Crystal; Symmetry; Method; Remark; Result; expt.
barium nickel palladium oxide (Ba2NiPdO5); C2/m, monoclinic; r2SCAN+U; the magnetic order is undecided; "maximum local moment m_max 0.99 μB; magnetisation μ_0M 0.02 T; magnitude of the spin polarization at the Fermi level 24 %; E(lowest non-FM order) − E(FM) 1 meV per magnetic atom"; -
cobalt platinum gallium oxide (CoPtGa2O6); R3, rhombohedral; r2SCAN+U; -; "maximum local moment m_max 2.58 μB; magnetisation μ_0M 0.00 T; E(lowest non-FM order) − E(FM) -1 meV per magnetic atom"; -
yttrium manganese telluride (Y2Mn2Te5); P-3, trigonal; r2SCAN+rVV10; -; "maximum local moment m_max 4.24 μB; magnetisation μ_0M 0.00 T; E(lowest non-FM order) − E(FM) -269 meV per magnetic atom"; -
titanium indium boride (Ti4In3B2); Pm, monoclinic; r2SCAN meta-GGA; the magnetic order is undecided; "maximum local moment m_max 0.93 μB; magnetisation μ_0M 0.03 T; magnitude of the spin polarization at the Fermi level 6 %"; -
calcium cobalt iron nitride (Ca2CoFe2N3); C2/m, monoclinic; r2SCAN meta-GGA; -; "maximum local moment m_max 2.68 μB; magnetisation μ_0M 0.00 T; E(lowest non-FM order) − E(FM) -253 meV per magnetic atom"; -
TaFe2Rh intermetallic; F-43m, cubic; r2SCAN meta-GGA; -; "maximum local moment m_max 3.26 μB; magnetisation μ_0M 1.16 T; magnitude of the spin polarization at the Fermi level 0.00 %; E(lowest non-FM order) − E(FM) 134 meV per magnetic atom"; -
HfV2; I41/amd; r2SCAN meta-GGA; -; "maximum local moment m_max 1.07 μB; magnetisation μ_0M 0.00 T; magnitude of the spin polarization at the Fermi level 0.00 %; E(lowest non-FM order) − E(FM) -21.1 meV per magnetic atom"; -
Al2TiS4; Cmcm; r2SCAN+rVV10; the magnetic order is undecided; "maximum local moment m_max 0.75 μB; magnetisation μ_0M 0.00 T; magnitude of the spin polarization at the Fermi level 0.00 %; E(lowest non-FM order) − E(FM) -3 meV per magnetic atom"; -
YCoB2O6; P-1, triclinic; r2SCAN+U; -; "maximum local moment m_max 2.96 μB; magnetisation μ_0M 0.00 T; E(lowest non-FM order) − E(FM) -19 meV per magnetic atom"; -
copper zinc nickel oxide (CuZnNiO3); Cmcm, orthorhombic; r2SCAN+U; -; "maximum local moment m_max 1.66 μB; magnetisation μ_0M 0.00 T"; -
strontium niobium oxide (SrNbO2); R-3, rhombohedral; r2SCAN meta-GGA; -; "maximum local moment m_max 0.10 μB; magnetisation μ_0M 0.06 T; magnitude of the spin polarization at the Fermi level 94 %; E(lowest non-FM order) − E(FM) 14 meV per magnetic atom"; -
Fe3Co2 intermetallic; R-3m, rhombohedral; r2SCAN meta-GGA; -; "maximum local moment m_max 3.05 μB; magnetisation μ_0M 2.44 T; magnitude of the spin polarization at the Fermi level 48 %; E(lowest non-FM order) − E(FM) 163 meV per magnetic atom"; Co0.4Fe0.6 (alloy): saturation magnetisation 2.43 T (film, electrodeposited with boron reducer, annealed at 200 C)
gadolinium yttrium ruthenium iodide (GdY3RuI5); P1, triclinic; r2SCAN meta-GGA; the magnetic order is undecided; "maximum local moment m_max 7.02 μB; magnetisation μ_0M 0.26 T; magnitude of the spin polarization at the Fermi level 19 %; E(lowest non-FM order) − E(FM) 1 meV per magnetic atom"; -
scandium iron gallium germanide (Sc3Fe3GaGe2); P-62m, hexagonal; r2SCAN meta-GGA; the magnetic order is undecided; "maximum local moment m_max 2.84 μB; magnetisation μ_0M 0.00 T; magnitude of the spin polarization at the Fermi level 0.00 %; E(lowest non-FM order) − E(FM) -3 meV per magnetic atom"; -
sodium neodymium iridium oxide (NaNd2Ir3O11); Pn-3, cubic; r2SCAN meta-GGA; 4f moments left out; "maximum local moment m_max 0.51 μB; magnetisation μ_0M 0.00 T; magnitude of the spin polarization at the Fermi level 0.00 %; E(lowest non-FM order) − E(FM) -28 meV per magnetic atom"; -
K3Mg2Mn4Zn6P9; C2/m, monoclinic; r2SCAN meta-GGA; -; "maximum local moment m_max 3.94 μB; magnetisation μ_0M 0.00 T; E(lowest non-FM order) − E(FM) -181 meV per magnetic atom"; -
vanadium oxide (V2O3); Ibca, orthorhombic; r2SCAN+U; -; "maximum local moment m_max 1.54 μB; magnetisation μ_0M 0.00 T; E(lowest non-FM order) − E(FM) -3 meV per magnetic atom"; V2O3 (phase not stated): ordered moment 1.2 μB (for V, antiferromagnetic insulating phase)
Fe3Al2 intermetallic; I41/amd, tetragonal; revTPSS; the magnetic order is undecided; "maximum local moment m_max 2.38 μB; magnetisation μ_0M 1.00 T; magnitude of the spin polarization at the Fermi level 52 %"; -
LaCrO3; R-3c; r2SCAN+U; -; "maximum local moment m_max 2.37 μB; magnetisation μ_0M 0.00 T; E(lowest non-FM order) − E(FM) -68 meV per magnetic atom"; LaCrO3 (Pnma): ordered moment 2.45 μB (for Cr, 4.2 K)
manganese iron boride (MnFe5B3); Cmcm, orthorhombic; r2SCAN meta-GGA; -; "maximum local moment m_max 2.82 μB; magnitude of the spin polarization at the Fermi level 34 %; E(lowest non-FM order) − E(FM) 10 meV per magnetic atom"; -
manganese nickel germanide (Mn2Ni3Ge2); P-4m2, tetragonal; r2SCAN meta-GGA; -; "maximum local moment m_max 3.61 μB; magnetisation μ_0M 1.04 T; magnitude of the spin polarization at the Fermi level 8 %; E(lowest non-FM order) − E(FM) 39.8 meV per magnetic atom"; -
K16LiV8Mn7H48; R3m; r2SCAN+rVV10; -; "maximum local moment m_max 3.80 μB; magnetisation μ_0M 0.34 T; magnitude of the spin polarization at the Fermi level 100 %"; -
Zr3Co3Ge2As; P-62m, hexagonal; r2SCAN meta-GGA; -; "maximum local moment m_max 1.34 μB; magnetisation μ_0M 0.00 T; magnitude of the spin polarization at the Fermi level 0.00 %; E(lowest non-FM order) − E(FM) -43 meV per magnetic atom"; -
Fe6CoIrPt; P-3m1; r2SCAN meta-GGA; -; "maximum local moment m_max 3.20 μB; magnetisation μ_0M 2.16 T; magnitude of the spin polarization at the Fermi level 43 %; E(lowest non-FM order) − E(FM) 85 meV per magnetic atom"; -